| Compound | System | Theory | Remark | Cu–H bond length [Å] | Smallest bond length d(Cu–Cu) [Å] | d_max(Cu–Cu) [Å] | Cu–Si bond length to the adsorbate [Å] |
|---|---|---|---|---|---|---|---|
| bare Cu(111) | surface Cu atom (bonded to H and 9 Cu, and to Si of the adsorbate; 0.1 Å above the adsorbate-free surface's top heavy atom) beside the adsorbed product of the step SiH3* → SiH2* + H* (earlier: SiH4 dissociates at its bond to H), coverage 1.14 per nm² | r2SCAN+rVV10 | the product may have lower forms | 1.71 | 2.48 | 2.66 | 2.31 |